[mBEEF] Bi2LaY [R-3m, #166], (10-10) biaxial strain, ε_∥ = +1%, ε_⊥ = 0: DOS near E_F (about ±0.2 eV) = 0.120 states/eV per atom
[HSE06] MgPd2Pt [P4/mmm, #123]: DOS near E_F (about ±0.2 eV) = 0.628 states/eV per atom, average Fermi velocity = 5.027 10⁵ m/s, G_Hill = 50.11 GPa, VRH-averaged elastic modulus E = 135.7 GPa, C11 = 193.3 GPa, C12 = 127.6 GPa
[r2SCAN+rVV10] MoReS6Ti [Cm, #8]: DOS near E_F (about ±0.2 eV) = 0.173 states/eV per atom
[LDA (VWN)] CIrMgNi2 [P4/mmm, #123]: DOS near E_F (about ±0.2 eV) = 0.557 states/eV per atom
[r2SCAN] Sb2ScSi2Zr [P4mm, #99]: DOS near E_F (about ±0.2 eV) = 0.414 states/eV per atom
[N12] AgAlTi2 [P4/mmm, #123]: DOS near E_F (about ±0.2 eV) = 1.268 states/eV per atom, average Fermi velocity = 2.844 10⁵ m/s, C11 = 136.9 GPa, C12 = 92.69 GPa, C13 = 107.9 GPa, C33 = 154.9 GPa
[HSE06] C3Hf4N [Pm-3m, #221]: DOS near E_F (about ±0.2 eV) = 0.129 states/eV per atom
[LDA] AgCu4Ti [F-43m, #216]: DOS near E_F (about ±0.2 eV) = 0.684 states/eV per atom
[r2SCAN] Al3Co4Fe [P4/mmm, #123], at the lattice parameters of FeCo4Ga3: DOS near E_F (about ±0.2 eV) = 0.246 states/eV per atom, spin polarisation in the vicinity of the Fermi level = 39.91 %, maximum atom-resolved spin moment = 3.060 μ_B
[r2SCAN+rVV10] WRu4Al3 [I4/mmm]: DOS near E_F (about ±0.2 eV) = 0.297 states/eV per atom
[rSCAN] SrTiPt2Al [I-4m2]: DOS near E_F (about ±0.2 eV) = 0.978 states/eV per atom
[r2SCAN] MgNbZn2 [Fm-3m, #225]: DOS near E_F (about ±0.2 eV) = 0.898 states/eV per atom, average Fermi velocity = 3.076 10⁵ m/s, Drude plasma energy ħω_p averaged over directions = 4.530 eV, ρ × λ (directional average) = 10.52 10⁻¹⁶ Ω m²
[rSCAN] CoGeMn2 [F-43m, #216], -1% (001) biaxial strain (remark: doubtful: the run may have ended in a false, metastable or unconverged electronic or spin state): DOS near E_F (about ±0.2 eV) = 0.482 states/eV per atom, average Fermi velocity = 4.072 10⁵ m/s, spin polarisation in the vicinity of the Fermi level = -22.78 %, maximum atom-resolved spin moment = 3.768 μ_B
[LDA] GeS2Se2Si [P-3m1, #164]: DOS near E_F (about ±0.2 eV) = 0.200 states/eV per atom
[LAK] CoNZn3 [P4/mmm, #123], uniaxially strained by -1% along [001]: DOS near E_F (about ±0.2 eV) = 0.254 states/eV per atom, spin polarisation in the vicinity of the Fermi level = -16.94 %, maximum atom-resolved spin moment = 1.102 μ_B
[MS2] TaCu2Ga3 [P4/mmm]: DOS near E_F (about ±0.2 eV) = 0.417 states/eV per atom
[SCAN] BaLaCu2As2 [P-3m1]: DOS near E_F (about ±0.2 eV) = 0.511 states/eV per atom
[r2SCAN+rVV10] Ni2W [Immm, #71], -1% (001) biaxial strain: DOS near E_F (about ±0.2 eV) = 0.553 states/eV per atom, average Fermi velocity = 4.406 10⁵ m/s, strain energy = 4.019 meV per atom, mean in-plane stress (negative in compression) = -5.455 GPa
[rSCAN] Al2CoCuNi [P3m1, #156], [0001], [1-100] shear strain component = +3%: DOS near E_F (about ±0.2 eV) = 0.542 states/eV per atom
[HSE12s] In7Zn2 [P-31m, #162] (remark: doubtful): DOS near E_F (about ±0.2 eV) = 0.314 states/eV per atom
[PBEsol] As2La3O [Immm, #71]: DOS near E_F (about ±0.2 eV) = 0.313 states/eV per atom, G_Hill = 41.33 GPa, VRH-averaged elastic modulus E = 106.1 GPa, ν (Hill average) = 0.283, longitudinal acoustic velocity (polycrystalline average) = 4.546 km/s, v_t (polycrystal) = 2.499 km/s
[BEEF-vdW] Rh5Ta3 [Cmmm, #65]: DOS near E_F (about ±0.2 eV) = 0.862 states/eV per atom, G_Hill = 88.04 GPa, VRH-averaged elastic modulus E = 234.5 GPa, ν (Hill average) = 0.332, longitudinal acoustic velocity (polycrystalline average) = 4.989 km/s, v_t (polycrystal) = 2.504 km/s
[SG4] B2 CoGa [Pm-3m], -1% uniaxial strain along [001] (remark: doubtful: the average over energy may be far from the value at the Fermi level itself, and can even change the other way): DOS near E_F (about ±0.2 eV) = 0.685 states/eV per atom, average Fermi velocity = 2.690 10⁵ m/s
[r2SCAN] CGe4Sn [I-4m2, #119], under an applied pressure of 2 GPa: DOS near E_F (about ±0.2 eV) = 0.162 states/eV per atom